TmOsB2 [Pnma, #62]
functional: r2SCAN meta-GGA
mean imaginary part of the interband dielectric function from 800 to 2500 nm: 24

LaAu11Sn [C2/m, #12]
functional: r2SCAN meta-GGA
mean imaginary part of the interband dielectric function from 800 to 2500 nm: 56

LuSi (lutetium monosilicide) [Cmcm, #63]
functional: r2SCAN meta-GGA
mean imaginary part of the interband dielectric function from 800 to 2500 nm: 16

FeCo3Ga2 [P4/mmm, #123]
functional: r2SCAN meta-GGA
mean imaginary part of the interband dielectric function from 800 to 2500 nm: 18

Y4Ga5Si2 [P2/m, #10]
functional: r2SCAN meta-GGA
mean imaginary part of the interband dielectric function from 800 to 2500 nm: 33

ZrAuGa [P-6m2, #187]
functional: r2SCAN meta-GGA
mean imaginary part of the interband dielectric function from 800 to 2500 nm: 19

Y2AuAl6Si4 [R-3m, #166]
functional: r2SCAN meta-GGA
mean imaginary part of the interband dielectric function from 800 to 2500 nm: 16

Fe5Zn2Al [I4/mmm, #139]
functional: r2SCAN meta-GGA
mean imaginary part of the interband dielectric function from 800 to 2500 nm: 50

La2ScInO [P4/mmm, #123]
functional: r2SCAN meta-GGA
mean imaginary part of the interband dielectric function from 800 to 2500 nm: 33

La3Zn3Si2 [Cmcm, #63]
functional: r2SCAN meta-GGA
mean imaginary part of the interband dielectric function from 800 to 2500 nm: 27

YRu6As4 [P-6m2, #187]
functional: r2SCAN meta-GGA
mean imaginary part of the interband dielectric function from 800 to 2500 nm: 35

Sc2ReSi2 [P4/mbm]
functional: r2SCAN meta-GGA
mean imaginary part of the interband dielectric function from 800 to 2500 nm: 26